Computed values

Q: What does DFT (r2SCAN) give for CaZrAl8 in C2/m, monoclinic?
A: The ρ is 2.973 g/cm3, the nearest-neighbor distance averaged over all atoms is 2.727 Å, the cell parameter a is 12.91 Å, the unit-cell parameter b is 4.512 Å, the lattice parameter c is 7.068 Å and the conventional unit cell angle β is 109.6 degrees.

Q: What does DFT (PBE) give for KCrSSe in R3m, rhombohedral?
A: The ρ is 3.775 g/cm3, the nearest-neighbor distance averaged over all atoms is 2.662 Å, the cell parameter a is 3.760 Å, the lattice parameter c is 21.79 Å and the average of the 6 shortest interatomic distances from the K site is 3.198 Å.